First-principles data

Formula	Symmetry	System	Functional	Remark	WF [eV]
Fe<sub>2</sub>Ir<sub>3</sub>(10-11) surface	R-3m, No. 166	6.9 Å thick	GGA-PBEsol	-	4.96
Au<sub>2</sub>Pd<sub>3</sub>Sn<sub>2</sub>(001) surface	C2/m, No. 12	19.6 Å thick	OFR2	-	4.50
Hf<sub>2</sub>CoNi<sub>6</sub>	-	(001)-oriented film, thickness ≈ 12 Å, indices referred to the ordered cell	TM	-	4.98
Ta<sub>4</sub>Mo	-	(001)-oriented film, thickness ≈ 8 Å, indexed as {100} in the underlying cubic cell, V substituted for the outermost Ta	DFT-LDA	-	3.78
L12 Cu<sub>3</sub>Zn(111) surface	-	6.3 Å thick	GGA-PBEsol	-	4.71
FePdAl<sub>2</sub>(110) surface	P4/mmm, No. 123	4.1 Å thick	PBEsol+SOC	-	4.51
MgRuGa(110) surface	I4mm, No. 107	11.2 Å thick	HSEsol+SOC	-	4.30
Ir<sub>3</sub>Co(100) surface	Imm2, No. 44	5.4 Å thick	HSE	doubtful	4.96
HfAuIn(110) surface	I4/mmm, No. 139	4.8 Å thick	r²SCAN	-	4.24
U2N3	P-3m1	(0001) surface, 5.7 Å film	rVV10	-	4.19
YbZnPb	P63mc	(10-10) surface, 16.3 Å film	r²SCAN	-	4.33
Ca<sub>5</sub>Pd<sub>4</sub>Ag(101) surface	P4/mmm, No. 123	13.7 Å thick	HISS	-	3.35
Ti<sub>6</sub>CBi<sub>2</sub>(101) surface	I4/mmm, No. 139	9.7 Å thick	SOGGA	-	3.94
Nb<sub>2</sub>Mn<sub>3</sub>Al(10-10) surface	P6<sub>3</sub>/mmc, No. 194	12.5 Å thick	GGA-PBEsol	-	4.33
BaAu<sub>2</sub>InSn	-	(100)-oriented film, ~9 Å thick	BEEF-vdW	-	3.97
Rh<sub>5</sub>AgIn<sub>4</sub>(101) surface	P4/mmm, No. 123	9.4 Å thick	HSE12s	-	3.81
Heusler Rh<sub>2</sub>CuSn(110) surface	-	6.5 Å thick	r²SCAN+SOC	-	4.75
PtPd<sub>2</sub>Te<sub>6</sub>(10-11) surface	R-3, No. 148	11.3 Å thick	HISS	-	5.15
Zr<sub>3</sub>In(0001) surface	P6<sub>3</sub>/mmc, No. 194	10.3 Å thick	HSEsol	-	4.07
Y<sub>8</sub>InSe<sub>4</sub>(101) surface	I4/m, No. 87	11.3 Å thick	r²SCAN	-	3.06
Ca<sub>2</sub>HgSn(110) surface	Fm-3m, No. 225	13.3 Å thick	HSE	-	3.36
Ag7Cu3	P4/mmm	(101) surface, 8.5 Å film	GGA-PBEsol	-	4.39
MgMnGe	-	(100) film, about 8 Å thick	GGA-PBEsol	-	4.29
Ta2Mo3	R-3m	(0001) surface, 4.6 Å film	r²SCAN	-	3.56